Computed values

Q: What does WC give for an Ag2NaSe2Tl(11-20) slab (P-3m1, no. 164) (thickness t = 8.9 Å)?
A: The electron affinity (EA) is 3.79 eV.

Q: What does LDA+U give for a freestanding sheet of CoF2O6S2 (P-3, no. 147) (2 layers thick)?
A: The highest spin magnetic moment among all atomic sites is 2.655 μB.

Task: estimate the r2SCAN result for a (100) film of Ag3Sn (about 9 Å thick ({11-20} on the underlying hexagonal axes)) (remark: doubtful).
Answer: electronic DOS in a window of about ±0.2 eV centered on the Fermi energy 0.428 states/eV per atom

Q: What does r2SCAN give for a FePt2(11-20) slab (P6_3/mmc, no. 194) (thickness t = 8.6 Å)?
A: The WF is 5.11 eV.

Task: estimate the HSE06 result for Ag2Se3Si (P2_1/c, no. 14).
Answer: volume 25.0 Å3/atom

Task: estimate the r2SCAN+D3(BJ) result for F4Zr (Ccce, no. 68) (remark: doubtful).
Answer: hole effective mass m_h* harmonically averaged over directions 2.841 mₑ

Q: What does HSE06 give for B3N2P (I-4m2, no. 119)?
A: The calculated bandgap is 2.24 eV.

Task: estimate the PBEsol result for a neutral vacancy on the Ba sublattice in BaMg2S3 (Immm, no. 71) (pure-element reservoirs, 30-atom supercell) (remark: doubtful).
Answer: E_f 7.02 eV

Task: estimate the vdW-DF3-opt1 result for O3PdTe (C2/m, no. 12).
Answer: volume 13.4 Å3/atom

Q: What does PBEsol+D3 give for As substituting for Se (3-fold site) in a sheet of Bi2Sb2Se3Te3 (1 in 6)?
A: The calculated largest eigenvalue gap in the neighborhood of the Fermi level is 0.419 eV and the calculated ε(lowest unoccupied) − ε(highest occupied) is 0.000 eV.

Task: estimate the r2SCAN result for a FeNb8(010) slab (Fmmm, no. 69) (thickness t = 9.7 Å).
Answer: electronic DOS in a window of about ±0.2 eV centered on the Fermi energy 0.954 states/eV per atom

Q: What does PBEsol give for neutral antisite Pd on the Hf sublattice in HfPd3 (Pm-3m, no. 221) (Hf-rich environment, 32 atoms per supercell)?
A: The E_f is 3.82 eV.